Compound  Case  Theory  Remark  Result
Si(100)-(2×1), with one OH and one H on each dimer, and every OH on the same side of the row  band of the symmetric C-H stretch of CH3 bonded to Si (3 modes per cell) at the reacting site after the step O-H* + SiMe3(NMe2) → O-SiMe3* + HNMe2, 1.2 nm² cell  DFT-PBEsol  not checked against measurements; the product may have lower forms; rough, from few k-points  infrared intensity (per cell, summed over both in-plane directions) 12 km/mol
α-cristobalite SiO$_2$(101) with a single-silanol density of 4.9 nm⁻²  band of the O-H stretch of OH bonded to Hf and Si (one mode per cell) at the reacting site after the step O-H* + Hf(OMe)4 → O-Hf(OMe)3* + MeOH, 1.6 nm² cell  DFT-PBEsol  not checked against measurements; the product may have lower forms; rough, from few k-points  infrared intensity (per cell, summed over both in-plane directions) 200 km/mol
pristine (0001) face of beta-Si$_3$N$_4$  band of the rock of CH3 bonded to N (the 2nd highest in wavenumber of 3 such; 6 modes per cell) at the reacting site after the step Hf(NEtMe)4 → Hf(NEtMe)3* + NEtMe*, 1.5 nm² cell  rev-vdW-DF2  not checked against measurements; the product may have lower forms  infrared intensity (per cell, field normal to the surface) 4.6 km/mol